Calculated properties

Within transition-state theory on optB88-vdW//r²SCAN+rVV10, p-toluidine adsorbed on amorphous SiO2 with 4.1×10¹⁴ OH/cm² (supercell area of 1.45 nm²) (remark: not checked against measurements; one patch of a glass that a learned potential made; the slab has a lower form) is found to have an Arrhenius activation energy Ea,des for desorption of the intact molecule, T = 250 °C of 1.27 eV, a log10[k_des,mol (s⁻¹)] at 150 °C of 3.4, a log10[k_des,mol (s⁻¹)] at 250 °C of 6.3, a log10[k_des,mol (s⁻¹)] at 350 °C of 8.3 and a log10[k_des,mol (s⁻¹)] at 450 °C of 9.7.